| Formula | Case | Method | Remark | Result |
|---|---|---|---|---|
| P21/c Hf0.5Zr0.5O2 with 9.38% of the cations replaced by Sc and 9.38% by P | fully relaxed Hf13Zr13Sc3P3O64 supercell, one special quasi-random structure | DFT-HSE06 | not checked against measurements | theoretical band gap (counting any defect levels) 5.25 eV |
| HfO2 (polar orthorhombic, No. 29) doped with Ca and Nb on 3.12% and 6.25% of the cation sites respectively | unstressed, one Hf29Nb2CaO64 SQS, uniform polarization inversion, SA-type oxygen displacement across the cation planes, Pbcm structure on the path | HSE06 on r²SCAN+rVV10 geometries | - | theoretical band gap (at the transition state) 4.74 eV |
| tetragonal (P42/nmc) phase of ZrO2 with cation-site Al on 3.12% of cation sites and anion-site H on 1.56% of anion sites | fully relaxed Zr31AlO63H supercell, one special quasi-random structure | DFT-HSE06 | not checked against measurements | theoretical band gap (counting any defect levels) 5.65 eV |
| (Ba, Ta):ZrO2, antipolar orthorhombic Pbca, Ba/(all cations) = 3.12%, Ta/(all cations) = 6.25% | fully relaxed Zr29Ta2BaO64 supercell, one special quasi-random structure | HSE06 on r²SCAN+rVV10 geometries | not checked against measurements | theoretical band gap (counting any defect levels) 4.77 eV |
| vacancy-compensated La-doped Pca2₁ HfO2, La on 12.5% of cation sites and vacancies on 3.12% of O sites | (001) film, biaxial strain ε = 0%, one quasi-random cation arrangement in a Hf28La4O62 cell | HSE06 on r²SCAN+rVV10 geometries | not checked against measurements | theoretical band gap (counting any defect levels) 5.45 eV |
| orthorhombic Pca2₁ Hf0.5Zr0.5O2 | (101) film, biaxial strain ε = +2%, one quasi-random cation arrangement in a Hf16Zr16O64 cell | DFT (LDA) | not checked against measurements | theoretical band gap 3.96 eV |
| bilayer of boron phosphide on WSSe (Se-W-S from the bottom) in AbA Cb stacking | atomic planes listed from the bottom, A/B/C for anions, layers strained to share one in-plane unit cell | optB86b-vdW | not checked against measurements | theoretical band gap 0.94 eV |
| NaCl-type AlN with 37.5% Mg and 12.5% W substitution on the cation sublattice | fully relaxed Al24Mg18W6N48 supercell, one special quasi-random structure | HSE06 on r²SCAN+rVV10 geometries | this method missed its lab check | theoretical band gap (counting any defect levels) 1.78 eV |
| layered hexagonal (held flat) AlN with Zn on 16.7% of the cation sites and Zr on 16.7% of the cation sites | clamped to the wurtzite phase's (0001) plane at +1% biaxial strain, one quasi-random Al32Zn8Zr8N48 cell | HSE06 on r²SCAN+rVV10 geometries | this method missed its lab check | theoretical band gap (counting any defect levels) 1.79 eV |
| Sn-doped polar orthorhombic HfO2 (Pca2₁) with Sn on 6.25% of cation sites | (001) thin film, in-plane biaxial strain 0%, one Hf30Sn2O64 quasirandom supercell, homogeneous ferroelectric switching along the Pbcm path in which O²⁻ penetrates the cation planes | HSE06 on r²SCAN+rVV10 geometries | - | theoretical band gap (at the transition state) 5.49 eV |
| sphalerite-type AlN with Li and Si occupying 4.17% and 8.33% of the cation sublattice, respectively | fully relaxed Al42Si4Li2N48 supercell, one special quasi-random structure | DFT (LDA) | the same calculation in HSE06 missed its lab check | theoretical band gap (counting any defect levels) 1.82 eV |
| monolayer SnSe2 on a polar monolayer of CuBiP2Se6 | √3×√3 on 1×1 cells, rotated by 30°, the polar layer strained to fit, the polar layer's dipole away from SnSe2, which lies on its side without the Cu | HSE06 on r²SCAN+rVV10 geometries | not checked against measurements | theoretical band gap 1.35 eV |
| an antiparallel bilayer of GaSe-type AlSe on SnS2 in AbC AccA stacking | sites lettered from the bottom, anions in capitals, strained to a common lattice | HSE06 on r²SCAN+rVV10 geometries | not checked against measurements | theoretical band gap 1.40 eV |
| wurtzite-phase AlN in which arsenic occupies 2.08% of the anion positions | Al48N47As supercell, cell shape and volume relaxed to zero stress | HSE06 on r²SCAN+rVV10 geometries | this method missed its lab check | theoretical band gap (counting any defect levels) 4.38 eV |
| vacancy-compensated Gd-doped Pca2₁ ZrO2, Gd on 12.5% of cation sites and vacancies on 3.12% of O sites | (001) film, biaxial strain ε = +2%, one quasi-random cation arrangement in a Zr28Gd4O62 cell | DFT-r2SCAN | not checked against measurements; a more distorted form of the stress-free polar phase is lower; 4f levels left out | theoretical band gap (counting any defect levels) 3.95 eV |
| Ca-substituted wurtzite ZnO (25% cation-site substitution) | (0001) film, equibiaxial strain 0%, one SQS realization (Zn36Ca12O48), lowest unconstrained path found for polarization switching in 48 f.u. | HSE06 on r²SCAN+rVV10 geometries | - | theoretical band gap (at the transition state) 3.15 eV |
| AgLaP2Se6 monolayer with the CuInP2S6 prototype structure | down-polarized, optimized from a polar initial structure | DFT-r2SCAN | not checked against measurements | theoretical band gap 2.16 eV |
| a 6-layer stack of WS2 in AbA BcB AbA CaC BcB CaC stacking | sites lettered from the bottom, anions in capitals | HSE06 on r²SCAN+rVV10 geometries | not checked against measurements | theoretical band gap 1.61 eV |
| polar orthorhombic (Pca21) ZrO2 with La on 9.38% of the cation sites and V on 9.38% of the cation sites | stress-free, one quasi-random Zr26La3V3O64 cell, uniform polarization reversal with the polar and spacer layers swapping roles | HSE06 on r²SCAN+rVV10 geometries | the polar phase is strongly distorted | theoretical band gap (at the transition state) 3.60 eV |
| rutile TiO2 with 3 V for Ti and 1 Li for Ti in 16 formula units | lowest arrangement found, stress-free, space group P1 | DFT-PBEsol | not checked against measurements | theoretical band gap 1.46 eV |
| Ti-doped polar orthorhombic Hf0.5Zr0.5O2 (Pca2₁) with Ti on 12.5% of cation sites | film constrained in plane to the (001) net of the polar phase, biaxially strained by -2%, own lowest-energy orientation, alloy modeled by one Hf14Zr14Ti4O64 SQS | HSE06 on r²SCAN+rVV10 geometries | not checked against measurements | theoretical band gap (counting any defect levels) 4.63 eV |
| polar orthorhombic (Pca21) ZrO2 with La on 3.12% of the cation sites, Sc on 3.12% of the cation sites and compensating vacancies on 1.56% of the O sites | stress-free, one quasi-random Zr30LaScO63 cell | DFT-PBEsol | not checked against measurements | theoretical band gap (counting any defect levels) 3.35 eV |
| layered hexagonal (held flat) ZnS with Mg on 8.33% of the cation sites | stress-free, one quasi-random Zn44Mg4S48 cell | DFT-r2SCAN | the same calculation in HSE06 missed its lab check | theoretical band gap (counting any defect levels) 2.15 eV |
| tetragonal (P42/nmc) Hf0.25Zr0.75O2 doped with 6.25 at.% Si (cation basis) | fully relaxed Zr23Hf7Si2O64 supercell, one special quasi-random structure | HSE06 on r²SCAN+rVV10 geometries | not checked against measurements | theoretical band gap (counting any defect levels) 5.78 eV |